First-principles data

[r2SCAN] Ca6CrN6Ru in R3, No. 146: E_form = -0.97 eV/atom
[r2SCAN] Al8O48RhY23 in P1, No. 1: E_form = -3.63 eV/atom